{"compound": "InTe2", "space_group": "Pnma", "method": "r2SCAN+rVV10", "E_f [eV atom⁻¹]": -0.24}
{"compound": "La3Sc2AlO9", "space_group": "P-1", "method": "r2SCAN", "density [g/cm^3]": 6.01, "energy relative to competing phases [meV/atom]": 23, "cohesive energy of the solid [eV atom⁻¹]": 7.00}
{"compound": "Ti2Zn3Si", "space_group": "No. 123", "method": "r2SCAN", "remark": "the magnetic order is undecided", "net spin moment [μB per atom]": 0.08}
{"compound": "V3O4", "space_group": "No. 15", "method": "r2SCAN+U", "modulus of rigidity (G) [GPa]": 89, "Young's modulus [GPa]": 223}
{"compound": "MgAl2O4", "space_group": "No. 166", "experimental value": "MgAl2O4 (Fd-3m): electronic permittivity = 3 (from n squared)", "method": "r2SCAN", "high-frequency dielectric constant ε_∞ (r2SCAN)": 2.93}
{"compound": "(110) La2CoN2 surface", "space_group": "No. 139", "method": "r2SCAN", "workfunction [eV]": 2.19}
{"compound": "NiVF4", "space_group": "No. 13", "method": "r2SCAN+U", "density [g/cm^3]": 4.44, "energy relative to competing phases [meV/atom]": 59}
{"compound": "Mn4Fe2Ga3", "space_group": "No. 164", "method": "r2SCAN", "E_f [eV atom⁻¹]": -0.13}
{"compound": "CuMoTe2S6", "space_group": "P21/m", "method": "r2SCAN+rVV10", "max. atomic moment [μ_B]": 0.64, "μ_0M_s [T]": 0.00, "absolute value of the spin polarization at E_F [%]": 0.00}
{"compound": "Sr2La2FeTi3SiN7", "space_group": "P21/m", "method": "r2SCAN", "density [g/cm^3]": 5.34, "energy relative to competing phases [meV/atom]": 36, "cohesive energy of the solid [eV atom⁻¹]": 5.73, "DOS(E_F) [per eV per atom]": 0.10}
{"compound": "InAlSn", "space_group": "No. 6", "method": "r2SCAN", "volume [A^3/atom]": 26.1}
{"compound": "Hf2Co2H", "space_group": "No. 64", "method": "PBEsol", "volume [A^3/atom]": 12.5}
{"compound": "BiPO4", "space_group": "P213", "system": "(110) surface", "method": "r2SCAN", "specific surface energy [J m-2]": 0.63}
{"compound": "LaTcO2N", "space_group": "Pna21", "method": "HSE06", "volume [A^3/atom]": 12.5}
{"compound": "Cs3MnI6", "space_group": "No. 14", "method": "r2SCAN+U+rVV10", "modulus of rigidity (G) [GPa]": 6, "Young's modulus [GPa]": 14}
{"compound": "Ga3C", "space_group": "No. 164", "method": "r2SCAN", "density [g/cm^3]": 5.62, "energy relative to competing phases [meV/atom]": 396, "cohesive energy of the solid [eV atom⁻¹]": 3.64, "DOS(E_F) [per eV per atom]": 0.23}